YPt4In (space group F-43m) by r2SCAN → elastic constant (C11) 231 GPa, elastic constant (C12) 152 GPa, elastic constant (C44) 75.9 GPa
C22H46N6S2 (space group P-1) by r2SCAN with spin–orbit coupling → valence spin splitting 0.00 meV, valence spin splitting coefficient α 0.00 eV Å, conduction spin splitting 0.00 meV, conduction spin splitting coefficient α 0.00 eV Å
Ba2ZnRhO6 (space group Fm-3m) by r2SCAN → mean Bader basin volume (Ba) 20.9 Å³, mean Bader basin volume (Zn) 8.4 Å³, mean Bader basin volume (Rh) 9.5 Å³, mean Bader basin volume (O) 12.0 Å³
manganese dioxide (space group Pbcn) by r2SCAN+U → nearest neighbours (Mn–O) 1.88 Å